Crystal & Space group & Case & Method & Remark & Result & measured \\
\hline
K3AlF6 & Fm-3m & +1% biaxial strain in the (001) plane & G0W0+BSE & - & binding energy of the lowest direct exciton 1.754 eV; refractive index at 589 nm with excitons 1.382 & unstrained K3AlF6 (I41/a): refractive index = 1.377 (at 589 nm) \\
Al2Ba3GeSi & Imm2, orthorhombic & - & r²SCAN & - & calculated band gap 0.00 eV & - \\
C3H5N9 & P-1, triclinic & (001) plane strained biaxially by -3% & HSEsol & - & mean electron mass 1.99 m_e & - \\
Co4Fe3Ni & P-4m2, tetragonal & under an applied pressure of 3 GPa & GGA-PBEsol & - & net moment 1.78 μB/atom & - \\
WC-type ruthenium monoboride & - & [11-20] axis strained uniaxially by +1.6% & r²SCAN & - & lattice constant a 2.861 Å; lattice constant c 2.840 Å; density 9.138 g/cm³; mean distance to the nearest neighbour 2.177 Å; shortest distance from B to its first shell of neighbours 2.177 Å; longest distance from B to its first shell of neighbours 2.188 Å & unstrained RuB (WC type, P-6m2): a = 2.852, c = 2.855 Å \\
C18H8O4 & P21/c, monoclinic & - & rVV10 & - & volume 9.8 Å³/atom & - \\
C2N2NiSSe & Cm, monoclinic & UUD spin structure & r²SCAN+rVV10 & doubtful & energy relative to the parallel start 13.80 meV per Ni atom & - \\
FeNiTe & P-3m1 & - & r²SCAN+rVV10 & doubtful & energy of formation -0.14 eV/atom & - \\